According to DFT-PBEsol, RuPdNi2Ge4 (Pm) (+1.5% biaxial strain in the (001) plane, other dimensions held) has a density of states within about 0.2 eV of the Fermi level of 0.369 states/eV per atom, an energy relative to the unstrained cell of 6.839 meV/atom and a mean in-plane stress, positive in tension of 5.158 GPa.
At the DFT (LDA) level, Ta<sub>3</sub>NbN<sub>4</sub>O<sub>4</sub> (Cm) (remark: doubtful: it includes the strain energy of another functional's geometry) shows a formation energy of -2.2 eV/atom.
According to PET-OMat-S (machine-learned potential), W2TiIrO8 (Cmm2) (remark: doubtful: it relaxed to a cell whose proportions differ from the given one's by over 8%; without LO-TO splitting) has a highest zone-center phonon of 856 cm-1.
According to DFT-PBEsol, Zr<sub>4</sub>CP<sub>4</sub> (I4/mmm) (+0.75% biaxial strain in the (001) plane) has a lattice constant a of 4.620 Å, a lattice constant c of 19.99 Å, a density of 3.898 g/cm³, a mean distance to the nearest neighbour of 2.445 Å, a shortest distance from Zr to its first shell of neighbours of 2.310 Å and a longest distance from Zr to its first shell of neighbours of 2.527 Å.
At the rev-vdW-DF2 level, Au<sub>6</sub>SnSb (Pmm2) shows a volume of 20 Å³/atom.
According to DFT (LDA), VMoN2 (P-3m1) (-3% biaxial strain in the (0001) plane) has a calculated band gap of 0.0 eV.
According to DFT-PBE, InGaCuO<sub>4</sub> (R3m) (+0.75% uniaxial strain along [11-20]) has a mean transverse strain of -0.303 %.
At the DFT-PBE level, Fe<sub>2</sub>Co<sub>2</sub>N (P4/mmm) (+0.8% biaxial strain in the (001) plane) shows a calculated band gap of 0.0 eV.
At the DFT-PBEsol level, ScInN2 (P4/mmm) (-3% uniaxial strain along [110]) shows a lattice constant a of 3.185 Å, a lattice constant c of 4.648 Å, a density of 6.620 g/cm³, a mean distance to the nearest neighbour of 2.208 Å, a shortest distance from In to its first shell of neighbours of 2.208 Å and a longest distance from In to its first shell of neighbours of 2.324 Å.
At the DFT-PBE level, HfZr3N4 (Cmmm) shows a density of states within about 0.2 eV of the Fermi level of 0.334 states/eV per atom.
According to DFT-PBE, a nanosheet of CoCl<sub>2</sub> (+4% uniaxial strain along a shortest lattice vector) has a largest spin moment on one atom of 2.469 μB, an energy relative to the unstrained cell of 4.380 meV/atom and a uniaxial stress, positive in tension of 1.128 N/m.
At the DFT-PBEsol level, GeSnSSe (R3m) (at 8 GPa) shows a lattice constant a of 3.846 Å, a lattice constant c of 19.05 Å, a density of 6.173 g/cm³, a mean distance to the nearest neighbour of 2.674 Å, a shortest distance from Sn to its first shell of neighbours of 2.739 Å and a longest distance from Sn to its first shell of neighbours of 2.872 Å.